Q: What does harmonic transition-state theory on optB88-vdW//rev-vdW-DF2 give for Al(CH3)Cl2* dissociation into AlCl2* and CH3* on Rh(100) (remark: the same calculation in rev-vdW-DF2 missed its lab check on barriers; the saddle is mainly another motion than the bond's breaking)?
A: The log10(kf/s⁻¹) at 200 °C is 11.1, the log10(kf/s⁻¹) at 300 °C is 11.3, the log10(kf/s⁻¹) at 400 °C is 11.4, the log₁₀(k_−1/s⁻¹), reverse step, per site with θ = 1 for each reacting adsorbate, T = 300 °C is 10.0 and the log10 γ at 300 °C, γ = reaction probability per gas-surface collision is 0.0.

Q: What does harmonic transition-state theory on rev-vdW-DF2 give for the reaction Ir(EtCp)(CO)2* + O* → Ir(CO)2* + cyclo[C(CH2CH3)(O)CHCHCHCH]* on Ir(111) (remark: this method missed its lab check on barriers; an adsorbate's ring lies on the surface, and has nearly left its metal; the saddle is only one stage's, and another may be higher; a lower path, on which other bonds change too, may exist; a much lower path may exist; DFT didn't follow the whole path)?
A: The log10(kf/s⁻¹) at 200 °C, per site at unit coverages is -2.6, the log10(kf/s⁻¹) at 300 °C, per site at unit coverages is 0.2 and the log10(kf/s⁻¹) at 400 °C, per site at unit coverages is 2.1.

Q: What does harmonic transition-state theory on RPBE//rev-vdW-DF2 give for the reaction Ru(C6H6)(chd)* + O* → Ru(C6H6)* + cyclo[CH(O)CH2CH2CHCHCH]* on Ru(10-15) precovered with 5.9 O per nm² (1.69 nm² cell, chd: 1,3-cyclohexadiene) (remark: the layer rearranges into a higher form than its reference, and a lower one may exist; an adsorbate's ring lies on the surface, and has nearly left its metal; the barrier may be far too high, as the path may not begin at the reactant's lowest pose; the search may have missed a lower arrangement of the layer; the barrier may be too low, as DFT didn't follow the whole path; a lower path may have been missed; DFT didn't follow the whole path; may be too fast, as any rise to the separated fragments isn't counted)?
A: The log10(kf/s⁻¹) at 200 °C, per site at unit coverages is -7.2, the log10(kf/s⁻¹) at 300 °C, per site at unit coverages is -3.8 and the log10(kf/s⁻¹) at 400 °C, per site at unit coverages is -1.4.